DFT results

ZnAs2F12 (P-1); r2SCAN+D3(BJ); average volume per atom: 11.8 Å³/atom
trigonal Ba3 Cu2 Mg2 Sb4 (P3̄m1); PBEsol; average volume per atom: 29.5 Å³/atom